{"formula": "NaI", "sg": "No. 194", "xc": "diffusion Monte Carlo on cohesion (with LDA's fixed nodes)", "cohesive energy by diffusion Monte Carlo [eV per atom]": 2.71, "expt.": "NaI (Fm-3m): cohesive energy = 121 kcal/mol (heat of vaporization)"}
{"formula": "Mn2Co2Si", "sg": "R-3m", "xc": "r²SCAN", "net moment [μB per atom]": 0.00}
{"formula": "Rb3SbTe3Se", "sg": "No. 160", "xc": "r2SCAN+rVV10", "net moment [μB per atom]": 0.00}
{"formula": "HfNb2O7", "sg": "No. 14", "xc": "r2SCAN+rVV10", "calculated least direct gap [eV]": 3.35}